First-principles data

Formula  Case  Method  Remark  Ti-F separation at the saddle point (bond formed in the reaction) [Å]  F-H separation at the saddle point (bond formed in the reaction) [Å]  O-H separation at the saddle point (bond formed in the reaction) [Å]  F-H distance at the transition state, a bond that the reaction breaks, shorter of two [Å]  F–H distance at the saddle point, longer of two bonds broken by the reaction [Å]  Lower bound on the imaginary frequency of the transition state [cm⁻¹]
chlorinated (110) face of rutile-phase TiO2 carrying 2.6 terminally bound and 2.6 bridge-bonded chlorine atoms per nm²  etch step *TiCl2 + *O + HF(g) + HF(g) → *TiCl2-F + *O-H + HF(g) (HF splitting its H-F bond over TiCl2 and O, with a second HF as the proton's relay), before the step, one Ti at the site has bonded neighbors O at 1.83, 1.84, 1.96, 2.01 Å and Cl at 2.47, 2.50 Å, simulation cell area 1.15 nm²  r²SCAN+rVV10  includes the strain of a crowded layer; sensitive to the slab's thickness; the saddle covers only a later part of the step  2.34  1.42  2.06  0.95  0.99  318